DFT results

formula & space group & method & ion-clamped dielectric constant (r²SCAN) \\
\hline
O6 Sc1 Ta1 Yb2 & R3 & r²SCAN & 9.75 \\